Crystal & Space group & Theory & Remark & Result \\
\hline
Ni3CuSi6 & R-3m, No. 166 & r2SCAN meta-GGA & - & lightness in the CIE L*a*b* color space 75; colour parameter a* 0.00; color parameter b* 2; C* 2 \\
Mg2ZnAl3 & Cm, No. 8 & r2SCAN meta-GGA & - & ⟨q_Bader⟩(Mg) 1.52 e; ⟨q_Bader⟩(Zn) -2.36 e; ⟨q_Bader⟩(Al) -0.23 e \\
K2SnBr6 & P4/mnc & r2SCAN+rVV10 & - & ⟨q_Bader⟩(K) 0.88 e; ⟨q_Bader⟩(Sn) 1.79 e; ⟨q_Bader⟩(Br) -0.59 e \\
MgV2(PO4)2(OH)2 & P-1, No. 2 & r2SCAN+U & - & 3d-projected electron count per V site in the occupied bands 3.1; normalized first moment of the occupied V 3d projected density of states about the VBM -2.24 eV; 1s-projected electron count per H site in the occupied bands 0.3; normalized first moment of the occupied H 1s projected density of states about the VBM -7.10 eV; 3p-projected electron count per P site in the occupied bands 1.0; normalized first moment of the occupied P 3p projected density of states about the VBM -6.71 eV \\
BaNiZnGa2 & P4/mmm, No. 123 & r2SCAN meta-GGA & - & mean interband ε″ (800–2500 nm) 26 \\
IrAu2Sn6 & Immm, No. 71 & r2SCAN meta-GGA & - & Re εr at 633 nm wavelength -13; absorptive part ε2 of the complex permittivity for 633 nm light 26 \\
La2Ni4CuSn3 & P-4m2, No. 115 & r2SCAN meta-GGA & - & N(EF) 0.68 per eV per atom \\
Bi2AuF12 & P-1, No. 2 & r2SCAN+rVV10 & - & electron DOS mass mde 0.96 m_e; effective density of states at the conduction band edge at 300 K 2.4e+19 per cm³; energy difference from the first conduction band to the next with the same spin 0.22 eV; hole effective mass mp* 45 m_e; density of states effective mass of holes 17 m_e; NV (300 K) 1.8e+21 per cm³ \\
Y5Sc4Ir4 & I4/m, No. 87 & r2SCAN meta-GGA & - & ρλ along the worst axis 27.6 ×10⁻¹⁶ Ω m² \\
BaAu4Al4 & P42/nmc & r2SCAN meta-GGA & - & ρλ along the worst axis 29.3 ×10⁻¹⁶ Ω m² \\
NdMn3V4O12 & R-3, No. 148 & HSE06 hybrid DFT & 4f levels left out & calculated electronic band gap 1.60 eV \\
LaH2I & R-3m & r2SCAN+rVV10 & - & ab-plane hole mass 0.88 m_e \\
La4AsPSe2 & P2/m, No. 10 & r2SCAN+rVV10 & - & reflectivity at 450 nm 28 %; reflectivity at 550 nm 24 %; reflectivity at 633 nm 15 %; reflectivity at 650 nm 14 % \\
YNb2Ir2 & I4/mmm, No. 139 & r2SCAN meta-GGA & - & ⟨q_Bader⟩(Y) 1.75 e; ⟨q_Bader⟩(Nb) 1.14 e; ⟨q_Bader⟩(Ir) -2.02 e \\
Zr2Pt4AlSi3 & P-4m2, No. 115 & r2SCAN meta-GGA & - & 3p-projected electron count per Si site in the occupied bands 3.0; EF-referenced center of mass of the occupied Si 3p partial DOS -4.45 eV \\
V3Mn4Al & Pmmm, No. 47 & r2SCAN meta-GGA & - & ⟨q_Bader⟩(V) 0.57 e; ⟨q_Bader⟩(Mn) -0.56 e; ⟨q_Bader⟩(Al) 0.53 e \\
Ta5V5Ge6 & Amm2, No. 38 & r2SCAN meta-GGA & - & ⟨V_Bader⟩(Ta) 16.1 Å³; ⟨V_Bader⟩(V) 10.8 Å³; ⟨V_Bader⟩(Ge) 17.9 Å³ \\
CrFe3 & Cmmm, No. 65 & r2SCAN meta-GGA & - & ρλ along the worst axis 14.6 ×10⁻¹⁶ Ω m²; degree of spin polarization of the current 34 % \\
Hf2Zr4Ga3C3 & C2/c, No. 15 & r2SCAN meta-GGA & - & intraband plasma frequency 3.74 eV; vF,rms 5.54 ×10⁵ m/s; resistivity–mean free path product (ρλ) 20.6 ×10⁻¹⁶ Ω m²; lowest plasma frequency ωp 1.73 eV; ωp,max 4.42 eV; resistivity–mean free path product along the best axis 15.1 ×10⁻¹⁶ Ω m² \\
Sc12IrIn3 & P4/mmm, No. 123 & r2SCAN meta-GGA & - & magnetic moment per atom 0.23 μB per atom \\
RbSb4F13 & I4/m, No. 87 & r2SCAN+rVV10 shifted to the HSE06 gap & - & threshold energy for direct absorption of 1 per micrometer 6.20 eV; calculated absorption threshold measured from the band-gap energy 0.11 eV; threshold energy for direct absorption of 10 per micrometer 6.48 eV; direct-transition absorption coefficient α(589 nm) 0.00 per μm; ideal PCE at 0.5 μm absorber thickness (direct transitions only) 0.0 % \\
BaGa2Al2 & I4/mmm, No. 139 & r2SCAN meta-GGA & - & ρλ along the worst axis 52.4 ×10⁻¹⁶ Ω m² \\
Y2InN & R-3m & r2SCAN meta-GGA & - & lightness in the CIE L*a*b* color space 74; colour parameter a* 2; color parameter b* 9; C* 9 \\
ScMnGa4 & Pmma & r2SCAN meta-GGA & - & E_f -0.38 eV atom⁻¹ \\